{"formula": "a Σ17(410) grain boundary in Cu with S for its roomy atom", "xc": "PET-MAD (a learned potential)", "segregation energy per defect [eV]": -0.649, "boundary energy [J/m²]": 0.562, "excess volume [Å]": 0.907}